Mg5In3 in Fmmm
functional: DFT (r2SCAN)
imaginary part of the interband dielectric function at 0.5 eV: 122
imaginary part of the interband dielectric function at 0.75 eV: 65
imaginary part of the interband dielectric function at 1 eV: 30
imaginary part of the interband dielectric function at 1.25 eV: 33
imaginary part of the interband dielectric function at 1.5 eV: 44
imaginary part of the interband dielectric function at 2 eV: 23

Pd3CuAs in P2_1/m
functional: DFT (r2SCAN)
average interband ε₂ between 800 and 2500 nm: 43

Yb2In in Pnma
functional: DFT (r2SCAN)
distance between the nearest ytterbium and indium atoms: 3.15 Å

BaCaLa2Ni in P4/mmm
functional: DFT (r2SCAN)
unscreened plasma frequency: 2.53 eV
root-mean-square Fermi velocity: 3.41 ×10⁵ m/s
figure of merit ρ_0λ: 27.4 ×10⁻¹⁶ Ω m²
ω_p,min: 2.18 eV
max. plasma freq.: 2.68 eV
ρ × λ (best axis): 24.5 ×10⁻¹⁶ Ω m²

YVSbO6 in Cc
functional: r2SCAN+U
width of the fully spin-polarized energy window below the VBM: 1.41 eV
opposite-spin conduction band edge above the CBM: 0.66 eV

Li5CuSe3 in C2/c
functional: DFT (r2SCAN)
energy separation between the two highest valence bands: 0.01 eV

NpAsS in P21/m
functional: DFT (r2SCAN)
elastic tensor component C46: 1.1 GPa

Sc4AuSnO in Cmcm
functional: DFT (r2SCAN)
bare conduction-electron plasma energy E_p: 1.90 eV
minimum unscreened ħω_p over polarizations: 1.18 eV
energy of the lowest plasmon mode: 13.38 eV
solar absorptance of an opaque sample: 49 %
T_lum (film thickness 10 nm): 30 %
energy width ΔE of the hyperbolic window: 0.00 eV

CsZn4P3 in P4/mmm
functional: DFT (r2SCAN)
density of states effective mass for electrons: 0.60 m₀
effective density of states at the conduction band edge at 300 K: 1.2e+19 cm⁻³
energy offset of the second conduction band from the first: 1.13 eV
hole effective mass: 0.65 m₀
effective hole mass for density of states calculations: 1.8 m₀
effective density of states at the valence band edge at 300 K: 6.2e+19 cm⁻³

Ba2MnO3 in C2/c
functional: r2SCAN+U shifted to the HSE06 gap
lowest photon energy with direct absorption coefficient α_dir ≥ 1 μm⁻¹: 3.53 eV
computed offset of the absorption onset above the band gap: 0.04 eV
lowest photon energy with direct absorption coefficient α_dir ≥ 10 μm⁻¹: 4.08 eV
direct absorption coefficient at 589 nm: 0.00 per μm
theoretical maximum power conversion efficiency of a 0.5 μm thick solar cell from direct absorption: 1.1 %

YAg4Au in F-43m
functional: DFT (r2SCAN)
elastic tensor component C11: 138 GPa
elastic tensor component C12: 83.9 GPa
elastic tensor component C44: 28.8 GPa

C14H15BrO4S in P-1
functional: r2SCAN+rVV10
Br quadrupolar coupling constant C_Q (absolute value): 546 MHz
frequency of the uppermost Br NQR line: 273 MHz

BaAuZn2 in Cmcm
functional: DFT (r2SCAN)
Ba 5p orbital occupancy per atom: 6.0
DOS-weighted average of E − E_F over occupied Ba 5p states: -14.15 eV
Au 5d orbital occupancy per atom: 9.8
DOS-weighted average of E − E_F over occupied Au 5d states: -5.04 eV
Zn 3d orbital occupancy per atom: 10
DOS-weighted average of E − E_F over occupied Zn 3d states: -7.42 eV

C15H13F2NO4 in P-1
functional: hybrid DFT (HSE06)
computed bandgap: 3.34 eV

Sr2TmTaO6 in P2_1/c
functional: DFT (r2SCAN)
shear modulus of elasticity: 85.9 GPa
E: 218 GPa
Poisson coefficient: 0.27
calculated density: 7.47 g/cc
bulk modulus (K): 156 GPa
universal anisotropic index: 0.09

ScFeZn4 in F-43m
functional: DFT (r2SCAN)
principal component of the electric field gradient at the zinc site: -0.49 ×10²¹ V/m²
asymmetry parameter of the electric field gradient at Zn: 0.60
Zn quadrupolar coupling constant C_Q (absolute value): 1.46 MHz
frequency of the uppermost Zn NQR line: 0.412 MHz